Computed values

scalar-relativistic r²SCAN run on silicon–indium neutral-atom pair in isolation, lowest-energy state found, ratio of the interatomic potential to the unscreened nuclear repulsion (remark: not checked against measurements) finished: screening function (0.6 Å apart) = 0.0453, screening function (0.7 Å apart) = 0.0326, screening function (0.8 Å apart) = 0.0230, screening function (0.9 Å apart) = 0.0159, screening function (1 Å apart) = 0.0110, screening function (1.1 Å apart) = 0.00775
rev-vdW-DF2//r²SCAN+rVV10 run on a-Al2O3 with a surface OH coverage of 7.2 per nm², reaction O-H* + Hf(NMe2)4 → O-Hf(NMe2)3* + HNMe2 (Hf(NMe2)4 = tetrakis(dimethylamido)hafnium) at a full inhibitor layer of ethanol (bound by EtOH + OH* → C2H5O* + H2O; 5.4 per nm²), in-plane cell area 1.11 nm² (remark: not checked against measurements; a surface atom is drawn up, over an unknown barrier; one patch of a glass that a learned potential made; the slab has a lower form) finished: reaction energy (from the separated reactants to the adsorbed products) = -0.03 eV, reaction energy (from the separated reactants to the separated products) = 0.16 eV
PBEsol on r²SCAN+rVV10 geometries run on Hf-alloyed SrTiO3 perovskite with 1 Hf on the Ti sublattice per 4 formula units, P1 phase, (111) thin film with -2% in-plane biaxial strain, axes apc ≤ bpc ≤ cpc (remark: not checked against measurements; for one orientation of the dopants) finished: mean Born effective charge of Sr along a = 2.49 e, mean Born effective charge of Sr along b = 2.52 e, mean Born effective charge of Sr along c = 2.59 e, mean Born effective charge of Hf along a = 6.43 e, mean Born effective charge of Hf along b = 6.38 e, mean Born effective charge of Hf along c = 6.54 e
LC-ωPBE-D3(BJ)/SMD//B3LYP-D4 with no outer waters run on the aqueous conversion of [In(C3H3O4)(H2O)5]²⁺ (octahedral, singlet, ligand bound by 1 carboxyl O, protonated at carboxyl O) to [In(C3H3O4)(H2O)4]²⁺ (octahedral, singlet, ligand bound by 2 carboxyl O, protonated at carboxyl O), balanced by liquid water; ligand, in any protonation state: malonate (remark: not checked against measurements) finished: standard Gibbs energy change at 25 °C = 6.8 kJ/mol
LAK on r²SCAN geometries run on non-crystalline Ga-Zn oxide of metal composition Ga:Zn = 5:1, Ga atom (neighbours O at 1.82, 1.87, 1.94 and 1.97 Å; nearest metal Ga at 2.84 Å; 1.64 Å from the defect) at an O vacancy holding one H (charge 0; as H on metal; the missing O was bonded to 3 Ga; nearest metals Ga at 1.6 Å, Ga at 1.7 Å, Ga at 1.9 Å, Zn at 3.2 Å and Ga at 3.3 Å) (remark: a learned potential made the glass; this form is never the stable one in HSE06) finished: net s spin on the atom (in its PAW sphere) = 0.034 electrons, net p spin on the atom (in its PAW sphere) = 0.034 electrons, net d spin on the atom (in its PAW sphere) = 0.013 electrons
r²SCAN run on monoclinic hafnium oxide, phosphorus interstitial, in the lowest-energy configuration along its migration path (remark: not checked against measurements) finished: lowest principal value of the elastic dipole (positive if it expands the crystal) (charge -1, Fermi level at the valence band top) = 4.8 eV, middle principal value of the elastic dipole (positive if it expands the crystal) (charge -1, Fermi level at the valence band top) = 15.4 eV, highest principal value of the elastic dipole (positive if it expands the crystal) (charge -1, Fermi level at the valence band top) = 26.1 eV
rev-vdW-DF2 run on Si(CH3)2 adsorbed on Ru(0001) finished: net Bader charge on the adsorbate = 0.37 e, work function change on adsorption (one adsorbate per 1.02 nm²) = -0.61 eV, highest harmonic wavenumber of the adsorbate = 3029 cm-1
HSE06 (relaxed in HSE06) run on O interstitial in 1:4:1 (In:Ga:Zn) amorphous In-Ga-Zn oxide, at a site where it rests at charge 0 as a peroxide ion, with O bonded to Zn at 1.96 Å, Ga at 2.08 Å, and O bonded to Ga at 1.88 Å, Zn at 2.08 Å (remark: a learned potential made the glass; not checked against measurements, and a related check on crystals missed; the RPA puts such levels lower in energy; one site in one model) finished: transition level below conduction band (0/-2) = 0.85 eV
r²SCAN run on N_O defect in a-In-Ga-Zn-O with a cation ratio of In:Ga:Zn = 4:1:1, O site coordinated by one Ga (2.00 Å), one Zn (2.07 Å) and two In (2.27, 2.30 Å) in the pristine host (remark: a learned potential made the glass; not checked against measurements, and a related check on crystals missed; the RPA puts such levels lower in energy; one site in one model) finished: transition level below conduction band (+1/-1) = 0.06 eV
r²SCAN with semicore states run on a-InGaZnO4 (low density, 5.24 g/cc), Zn atom (bonded to 4 O at 1.88 to 2.36 Å), pristine structure from quench run 3 (remark: such values missed their lab check; a learned potential made the glass) finished: quadrupole coupling C_Q of ⁶⁷Zn = 34.7 MHz
RPBE//rev-vdW-DF2 run on CH3(ads) on TiSi2(021) (C49 structure, Si termination, a < c < b) (remark: the same calculation in rev-vdW-DF2 missed its lab check on binding energies) finished: harmonic free energy of adsorption at 10 Pa (200 °C) = -0.89 eV, harmonic free energy of adsorption at 10 Pa (300 °C) = -0.65 eV, harmonic free energy of adsorption at 10 Pa (400 °C) = -0.41 eV
r²SCAN + Boltzmann transport with a constant mean free path run on orthorhombic TiRhSi [Pnma], at the r2SCAN equilibrium geometry, lattice constants ordered b < a < c (remark: this method missed its lab check; the bands' parts of the mean Hall coefficient nearly cancel, so unequal scattering could change even its sign) finished: apparent carrier density from the size of the mean Hall coefficient at 295 K = 8.62 ×10²² cm⁻³, Hall mobility at 295 K per nm of mean free path = 0.472 cm²/(V s)
transition-state theory on rev-vdW-DF2//r²SCAN+rVV10 run on clean Co(0001) surface, reaction [C5H14NSi]* + MoO2Cl2 → Cl* + [C5H14NSi]MoO2Cl* at a full inhibitor layer of (dimethylamino)trimethylsilane (bound by SiMe3(NMe2) → SiC5H14N* + ½ H2; 2.0 per nm²), 1.47 nm² surface unit cell, gas-phase pressure of 10 Pa (remark: not checked against measurements; an upper limit; other bonds change too; with estimated vibrations) finished: log10 of the net rate per site in s⁻¹, ignoring competing reactions (250 °C) = 4.2, log10 of the net rate per site in s⁻¹, ignoring competing reactions (400 °C) = 4.2, log10 of the net rate per site in s⁻¹, ignoring competing reactions (550 °C) = 4.0
HSE run on Co_S defect in a free-standing 2H-MoS2 monolayer (remark: may be a broken-symmetry spin state; such sites, shapes and spins missed their lab check) finished: net spin moment (charge 0) = 1 μB
r²SCAN+rVV10 run on atomic F adsorbed on fluorinated MgO(111), with 13.1 bridging F per nm², 1.09 adsorbates per nm² (remark: the gap nearly closes, so it's sensitive to the cell and method; a bond of the surface opens) finished: net Bader charge on the adsorbate = -0.79 e, vacuum level shift on adsorption = 0.92 eV, magnitude of the adsorbate's Hirshfeld spin moment = 0.11 μB
r²SCAN+rVV10 run on polar orthorhombic (Pca21) HfO2 with Ba on 6.25% of the cation sites and Mo on 6.25% of the cation sites, stress-free, one quasi-random Hf28Ba2Mo2O64 cell (remark: not checked against measurements) finished: lattice constant a = 5.274 Å, lattice constant b = 5.078 Å, lattice constant c = 5.103 Å
GGA-PBEsol run on orthorhombic Al6Re [Cmcm], nitrogen interstitial (remark: not checked against measurements) finished: formation energy relative to that of N's most stable site (extreme Al-rich limit, where a native defect costs no energy) = 0.12 eV, formation energy relative to that of N's most stable site (extreme Re-rich limit, where a native defect costs no energy) = 0.00 eV, formation energy relative to that of N's most stable site (chemical potentials midway between their two extremes) = 0.00 eV
transition-state theory on optB88-vdW//r²SCAN+rVV10 run on a-SiO2 with a surface OH coverage of 4.1 per nm², reaction PH3 → PH2* + H* (with the H going to the surface's O, opening one of the surface's Si-O bonds), 1.45 nm² surface unit cell, gas-phase pressure of 10 Pa (remark: r2SCAN+rVV10 missed its lab check on sticking probabilities; one patch of a glass that a learned potential made; the slab has a lower form) finished: Arrhenius activation energy of the reaction from the adsorbed state (250 °C) = 2.36 eV, log10 of the rate constant of the reaction from the adsorbed state in s⁻¹ (250 °C) = -10.9, log10 of the reverse rate constant in s⁻¹ (250 °C) = 1.7, log10 of the forward rate per site in s⁻¹, ignoring the reverse reaction (250 °C) = -16.8
r²SCAN+rVV10 run on Ta(NtBu)(NEt2)3 adsorbed on bare W(110), molecular adsorbate, areal density 0.67 nm⁻² finished: deformation energy of the surface = 0.69 eV, deformation energy of the adsorbate = 3.48 eV, interaction energy of the deformed adsorbate and surface = -7.32 eV, nonlocal dispersion term of the adsorption energy = -2.02 eV
r²SCAN on HSE06 geometries run on monoclinic zirconia [P21/c], oxygen vacancy, charge -1, spin 1/2, on the O site with 4 Zr at a mean 2.21 Å, about C1 symmetry, nucleus: Zr with 6 O at 2.03 to 2.32 Å, 3.31 Å from the atom with the most spin (remark: hardly checked against measurements for such a metal; the orbital term is left out, and may be large; the isotropic part lacks core polarization; in a test radical the isotropic part was over 25% off the all-electron value) finished: axial ⁹¹Zr hyperfine coupling b (A∥ = a + 2b) = 3.30 MHz
BEEF-vdW on rev-vdW-DF2 geometries run on bare Cu(100) surface, ordered monolayer of the alkyne C10H18 (R-C≡CH → RCC* + ½ H2, R = octyl), Γ = 3.94 molecules nm⁻², 1/cell (remark: this kind of calculation missed its lab check; such changes were mostly too negative) finished: change in work function on coating = -1.44 eV
r²SCAN run on non-crystalline In-Zn oxide of metal composition In:Zn = 1:5, O atom (bonded to 4 Zn; 3.63 Å from the defect) at interstitial H (charge -1; as H on metal; nearest metals Zn at 1.6 Å, Zn at 1.9 Å, Zn at 2.4 Å, Zn at 2.4 Å and Zn at 2.9 Å) (remark: not checked against measurements; a learned potential made the glass; usually not the lowest form at this charge; without the cell's charged background, about 0.2 eV higher per unit of positive charge; with the core hole its sign may differ) finished: initial-state O 1s binding-energy shift (relative to its element's mean in the defect-free film) = -0.42 eV, initial-state O 1s binding-energy shift (relative to the same atom without the defect) = -0.28 eV
a mean-field microkinetic model on rev-vdW-DF2 (worse than guessing on published processes) run on thermally activated (plasma-free) ALD of NiSi on NiSi(111) exposing both Ni and Si, exposures in the order NiCl2, SiH4, H2, doses: 10 Pa for 2 s then 100 Pa for 10 s then 100 Pa for 10 s, with 5 s purges (remark: this model missed its lab check; growth from the precursor alone may be false; some by-products' volatility is assumed; by-products leave only because the model's crowding weakens their binding; unlimited, CVD-like growth from an endless supply of gas, off the film's composition; the amount may depend on the film's assumed reach) finished: net Ni growth per cycle (400 °C) = 48 atoms/nm², net Si growth per cycle (400 °C) = 97 atoms/nm²
GGA-PBEsol run on polar o-ZrO2 with 3.12% of the cations replaced by Sr and 1.56% of the O sites left vacant as compensation, on a (111) polar-phase template at -3% epitaxial strain, in its own energetically favored orientation, one Zr31SrO63 quasirandom configuration (remark: not checked against measurements) finished: shortest edge of the pseudocubic cell = 5.018 Å, middle edge of the pseudocubic cell = 5.038 Å, longest edge of the pseudocubic cell = 5.201 Å